Computed values

- Cu2CdGeTe2Se2 (#5), (11-1) slab: DFT-r2SCAN (remark: may be polar) surface energy σ 0.42 J/m2
- BaAu3Sb (P4/nmm), (100) surface: DFT-r2SCAN surface energy σ 0.45 J/m2
- Ba3Ga2O5F2 (I4/mmm): DFT-HSE06 calculated Eg (direct) 3.92 eV
- Ti3Fe2Be (P4/mmm): DFT-r2SCAN theoretical density 5.79 g/cm^3, energy relative to the most stable decomposition products 6 meV/atom, cohesive energy (E_coh) 4.74 eV per atom, electronic density of states at the Fermi level N(EF) 0.15 per eV per atom
- MgBe2Se3 (#9), (010) slab: DFT-r2SCAN surface energy σ 0.52 J/m2
- Cu2ZnSe2S (#36): DFT-r2SCAN incompressibility 75 GPa
- diamond (C), (110) slab: r2SCAN+rVV10 surface energy σ 5.29 J/m2 [experiment: C (diamond, Fd-3m): surface energy 5 J/m² (freshly cleaved, rounded value)]
- BiInSe3 (#11): G0W0@HSE06 smallest direct quasiparticle gap from G0W0 on top of HSE06 1.78 eV, Eg^dir − Eg (HSE06+G0W0) 0.28 eV
- ZnAl2Se2S2 (#5): G0W0@r2SCAN, before the exciton calculated fundamental gap from G0W0 without electron–hole interaction 4.22 eV
- In2AlAsSe2S (#8): r2SCAN+rVV10 calculated band gap Eg 0.59 eV
- InTeS (#14): the Wannier-Mott model (on r2SCAN's masses and permittivity) (remark: by the Wannier-Mott model) calculated binding energy of the exciton associated with the optical gap 0.05 eV
- MnCoAl2 (#123): DFT-r2SCAN max. atomic moment 2.90 μB, μ_0M_s 0.60 T, magnitude of the spin polarisation of the Fermi-level density of states 10 %, min(E_non-FM) − EFM 57.7 meV per magnetic atom
- LiNbO3-type LiTaO3: DFT-r2SCAN total magnetic moment per atom 0.00 μB/atom
- Mg2Mn3O8 (#12): r2SCAN+U elastic shear modulus 51 GPa, modulus of elasticity 136 GPa
- ZnIn2SnO6 (#146): r2SCAN+rVV10 elastic shear modulus 71 GPa, modulus of elasticity 188 GPa
- MgWRu2 (#225): DFT-r2SCAN theoretical density 11.74 g/cm^3, energy relative to the most stable decomposition products -95 meV/atom, cohesive energy (E_coh) 5.74 eV per atom, electronic density of states at the Fermi level N(EF) 0.10 per eV per atom